Task: estimate the r2SCAN+D4 result for the (001) orthorhombic As1 Ge1 Se1 surface (Pnna, orthorhombic).
Answer: ionisation energy 5.89 eV

Task: estimate the r2SCAN meta-GGA result for tetragonal Ba2 O12 Sr2 Tl1 V3 (I4_1/acd, tetragonal).
Answer: bulk modulus B_0 74 GPa

Task: estimate the r2SCAN meta-GGA result for the (120) orthorhombic zinc tin phosphide surface (Pna2_1, orthorhombic).
Answer: specific surface energy 0.73 J/m^2

Q: What does HSE06 with spin-orbit coupling give for ZnGa2As2S (Imm2) (donors: 5, acceptors: 5, bias: 0.3)?
A: The calculated excess of the smallest direct bandgap over the fundamental bandgap is 0.00 eV and the electron density-of-states effective mass on the n side is 0.13 m0.

Q: What does r2SCAN+rVV10 give for cubic intermetallic PrPd2In (Fm-3m, cubic)?
A: The mass density is 9.51 g/cm^3, the formation energy with respect to competing phases is 80 meV/atom and the DOS at the Fermi level is 0.59 per eV per atom.

Task: estimate the r2SCAN meta-GGA result for trigonal ordered Na0.25Li1.75ZnSeS (P3m1, trigonal).
Answer: k²_max (thickness-shear mode) 31.4 %

Task: estimate the r2SCAN+rVV10 result for V2Mo2O11 (P1).
Answer: atomic volume 13.2 Å^3/atom

Task: estimate the r2SCAN meta-GGA result for cubic intermetallic Fe2CoRh (Fm-3m, cubic).
Answer: highest magnetic moment on any atom 3.28 μB, μ_0M 2.15 T, magnitude of the spin polarisation of the Fermi-level density of states 58 % and FM stabilisation energy against the most favourable competing order 252 meV per magnetic atom

Task: estimate the optB86b-vdW result for ice XI (water).
Answer: E_f -1.03 eV/atom
Measurements on H2O (ice, P63/mmc) find a formation enthalpy of -292.72 kJ/mol (298 K).

Task: estimate the r2SCAN meta-GGA result for trigonal scandium rhodium oxide (Sc2Rh4O9) (P-3c1, trigonal).
Answer: E_f -1.83 eV/atom

Task: estimate the Boltzmann equation in PET-MAD, on a structure that the potential relaxed and DFT didn't result for cubic spinel zinc gallate (temperature: 300).
Answer: average phonon thermal conductivity at 300 K from Boltzmann transport with an ML potential 20.84 W/m-K, phonon thermal conductivity in the direction of highest conductivity at 300 K from Boltzmann transport calculations with an ML potential 20.84 W/m-K, lowest directional lattice thermal conductivity at 300 K from the Boltzmann transport equation with a machine-learning interatomic potential 20.84 W/m-K, κ_L anisotropy (max/min) at 300 K from the phonon BTE with an ML potential 1.00, Tr(κ_L)/3 of the isotope-pure crystal at 300 K from the phonon Boltzmann equation with an ML interatomic potential 21.19 W/m-K and phonon ⟨Γ/ω⟩ at 300 K (MLIP, BTE) 1.61 %
Measurements on ZnGa2O4 (Fd-3m) find a thermal conductivity of 22.13 W/(m K) (spinel, single crystal, 298 K).

Task: estimate the HSE06 hybrid DFT result for tetragonal lithium copper silver antimonide (Li4CuAgSb2) (P-4m2, tetragonal).
Answer: calculated band-gap energy 0.85 eV